With PBEsol+DMFT, we obtain for Mo(Cu) in chalcopyrite copper aluminum sulfide (1 of 8 replaced) a largest screened d-shell local moment in the paramagnetic phase of 4.210 Bohr magnetons and a largest instantaneous d-electron local moment of 4.304 Bohr magnetons.
Calculations on Ge₅Si₅C₂ in P1 with vdW-DF yield a density of states within about 0.4 eV of the Fermi energy of 0.115 states/eV per atom.
Calculations on V(Au)⁰ (site 2 of 5) in MgMnAu₁₄ in P4/mmm (32-atom supercell) with DFT-r2SCAN yield a density of states within about 0.4 eV of the Fermi energy of 0.311 states/eV per atom, a degree of spin polarisation around EF of -8.11 %, a total spin magnetic moment of the cell of 9.378 Bohr magnetons and a largest local magnetic moment (spin contribution) of 4.483 Bohr magnetons.
Calculations on GeCr2VSe4S2 in P1 with MACE-MPA-0 (machine-learned potential) yield an E_form of -0.47 eV/atom.